Calculated properties

At the r²SCAN+rVV10 level, a slab model of the monoclinic Hf₀.₅Zr₀.₅O₂ (1̄11) surface (P21/c, free-standing, 6 cation layers) (Hf and Zr in alternate planes, bare, doped with 2 Gd for Hf and 1 O vacancy per 44 Å² cell, dopants in the second cation layer) (remark: this method missed its lab check; includes a move of the O vacancy to the surface) shows a segregation energy from the film's middle (negative if favorable) of -0.548 eV per Gd.
According to one-shot HSE06 on r²SCAN+rVV10 orbitals and geometries, a freestanding (101)-oriented tetragonal HfO₂ (P42/nmc) thin film with a thickness of 6 cation layers (indexing cell: 3.6 × 3.6 × 5.2 Å, surfaces: bare, defects per 45 Å² cell: 2 Gd_Hf and 1 V_O, dopant position: second cation layer) (remark: the same calculation in r2SCAN+rVV10 missed its lab check; the doped film is only metastable; the doped film is only metastable with the dopants in the middle) has a segregation energy from the film's middle (negative if favorable) of -0.506 eV per Gd.
According to PBEsol on r²SCAN+rVV10 geometries, a slab model of the monoclinic ZrO₂ (1̄11) surface (P21/c, free-standing, 6 cation layers) (2 substitutional Gd (Zr site, second cation layer) and 1 V_O per 44 Å² supercell, clean slab) (remark: the same calculation in r2SCAN+rVV10 missed its lab check) has a segregation energy from the film's middle (negative if favorable) of -0.333 eV per Gd.